ωB97X-D3(BJ) run on gaseous CaO, name: calcium monoxide finished: d(Ca–O) = 1.804 angstrom
ωB97X-D3(BJ) run on gaseous Ca(OH)2⁻, doublet, anion of: dihydroxocalcium finished: Ca–O interatomic distance (central atom to ligand) = 2.070 angstrom, bond angle ∠(O–Ca–O) = 127 degrees